Calculated properties

compound, space group, case, method, remark, highest zone-center phonon [cm⁻¹]
MgYCuZn, F-43m, on the lattice of MgScCuZn, r2SCAN, without LO-TO splitting, 276